DFT results

HSE predicts that IrIn6 (P4/mmm) has an E_f of -0.08 eV per atom.
MACE-MPA-0 (machine-learned potential) predicts that Nb5Pd (Cmmm) has an E_f of -0.11 eV per atom.
optB88-vdW gives Ca₂HfZrO₆ (#12) a calculated band gap of 2.94 eV.
GW (G₀W₀@r2SCAN) predicts that Ag2CdGeTe2Se2 (C2) (+1.5% biaxial strain in the (100) plane) has a calculated direct band gap of 0.561 eV.
PET-MAD-S 1.6 (machine-learned potential) predicts that In₂AsBi (#122) has a C44 of 28.83 GPa, a Poisson's ratio (Voigt–Reuss–Hill average) of 0.292, a polycrystalline longitudinal elastic wave velocity v_l of 3.358 km s⁻¹, a shear sound speed (polycrystalline) of 1.821 km s⁻¹ and a Debye characteristic temperature from elastic data of 188.7 K.
LDA gives YPd₂Si₂ (#139) a DOS near E_F (about ±0.2 eV) of 0.490 states/eV per atom.
OFR2 gives Ta₃WCo₂ (#42) a volume of 14.8 Å3/atom.
GGA-PBEsol gives Mg₂Zr₂Al (#139) an E_f of -0.21 eV per atom.
r²SCAN gives LaZn₂AlGe (#44) an electron-phonon resistivity at 300 K of 45.0 uOhm cm.
revTPSS predicts that Nb5W3 (R32) has a calculated band gap of 0.00 eV.
GGA-PBEsol gives KLaIn₂I₅Cl (#1) a volume of 44.1 Å3/atom.
PBEsol+SOC gives La₂O₂Te (#164) a hole eff. mass (directional harmonic avg.) of 0.486 m₀.
PET-OMat-S (machine-learned potential) gives Sr₂RuRhGe₂ (#115) (remark: doubtful: it relaxed to a cell whose proportions differ from the given one's by over 8%) a frequency of the lowest Γ-point optical mode (negative values denote imaginary frequencies) of 89.37 cm-1.
HSE gives Cd₄SSeTe₂ (#38) a volume of 31.1 Å3/atom.
In the lab, Cu3AsS4 (enargite, Pmn21) shows a formation enthalpy of -179 kJ/mol (298.15 K). PET-OMAD-S (machine-learned potential) predicts that Cu₃AsS₄ (#215) has an E_f of -0.23 eV per atom.
GGA-PBEsol gives MgCdZn4Se2Te4 (C222) (+3.6% shear strain between [100] and [010]) a frequency of the lowest Γ-point optical mode (negative values denote imaginary frequencies) of 40.08 cm-1.